When Gd<sub>2</sub>ScInO (space group P4/mmm, #123) is calculated with r²SCAN (remark: not the ground state), the net moment is 3.15 μB per atom.